Crystal; Symmetry; Functional; Remark; Energy of mixing from AgAsO3 and AgBiO3 in the C2/m structure [meV/atom]
Ag2BiAsO6; No. 5; GAM; doubtful: the cell and its end members may not have kept one structure; 19.85